| compound | space group | functional | result |
|---|---|---|---|
| CdK6Te4 | P63mc | r²SCAN+rVV10 | mean Bader basin volume (K) 24.0 Å³; mean Bader basin volume (Cd) 23.4 Å³; mean Bader basin volume (Te) 60.9 Å³ |
| ordered CuIn0.5Ga0.5S2 | I-4 | r²SCAN | mean Bader basin volume (Cu) 14.1 Å³; mean Bader basin volume (In) 18.4 Å³; mean Bader basin volume (Ga) 12.7 Å³; mean Bader basin volume (S) 25.0 Å³ |
| InZnPt2Sr | I-4m2 | r²SCAN | mean Bader basin volume (Sr) 18.4 Å³; mean Bader basin volume (Pt) 27.3 Å³; mean Bader basin volume (Zn) 15.2 Å³; mean Bader basin volume (In) 19.0 Å³ |
| IrTiZrHf | Imm2 | r²SCAN | mean Bader basin volume (Hf) 16.6 Å³; mean Bader basin volume (Zr) 16.7 Å³; mean Bader basin volume (Ti) 13.2 Å³; mean Bader basin volume (Ir) 27.1 Å³ |
| InIrSm | P-62m | r²SCAN | mean Bader basin volume (Sm) 18.2 Å³; mean Bader basin volume (Ir) 27.1 Å³; mean Bader basin volume (In) 20.3 Å³ |
| wurtzite indium(III) antimonide | P63mc | r²SCAN+rVV10 | mean Bader basin volume (In) 27.5 Å³; mean Bader basin volume (Sb) 41.8 Å³ |
| Cd2LiK3F9 | P-3m1 | r²SCAN | mean Bader basin volume (K) 19.4 Å³; mean Bader basin volume (Li) 2.9 Å³; mean Bader basin volume (Cd) 12.7 Å³; mean Bader basin volume (F) 15.2 Å³ |
| Zn22Ir3 | C2/m | r²SCAN | mean Bader basin volume (Ir) 19.9 Å³; mean Bader basin volume (Zn) 13.7 Å³ |
| SnAgLaTe3 | P21/m | r²SCAN+rVV10 | mean Bader basin volume (Ag) 20.8 Å³; mean Bader basin volume (La) 23.9 Å³; mean Bader basin volume (Sn) 24.7 Å³; mean Bader basin volume (Te) 39.9 Å³ |
| (NH4)2PdCl6 | Fm-3m | r²SCAN+rVV10 | mean Bader basin volume (N) 14.4 Å³; mean Bader basin volume (H) 2.8 Å³; mean Bader basin volume (Pd) 12.5 Å³; mean Bader basin volume (Cl) 27.4 Å³ |
| Ga3Pd4YSr2 | P-4m2 | r²SCAN | mean Bader basin volume (Sr) 19.1 Å³; mean Bader basin volume (Y) 16.7 Å³; mean Bader basin volume (Pd) 25.4 Å³; mean Bader basin volume (Ga) 19.4 Å³ |
| Ca3Mg9Zn2 | Immm | r²SCAN | mean Bader basin volume (Ca) 16.9 Å³; mean Bader basin volume (Mg) 23.3 Å³; mean Bader basin volume (Zn) 45.1 Å³ |
| RhNiFe2 | Cmmm | r²SCAN | mean Bader basin volume (Fe) 10.7 Å³; mean Bader basin volume (Ni) 12.5 Å³; mean Bader basin volume (Rh) 16.1 Å³ |
| C12H22N6O10 | P-1 | r²SCAN+rVV10 | mean Bader basin volume (C) 8.3 Å³; mean Bader basin volume (H) 4.2 Å³; mean Bader basin volume (O) 15.2 Å³; mean Bader basin volume (N) 14.0 Å³ |
| ZnCu3Ni6 | Cm | r²SCAN | mean Bader basin volume (Ni) 11.2 Å³; mean Bader basin volume (Cu) 11.1 Å³; mean Bader basin volume (Zn) 10.7 Å³ |
| RbCuMgSe2 | Cmme | r²SCAN+rVV10 | mean Bader basin volume (Rb) 28.5 Å³; mean Bader basin volume (Cu) 19.4 Å³; mean Bader basin volume (Mg) 6.4 Å³; mean Bader basin volume (Se) 38.8 Å³ |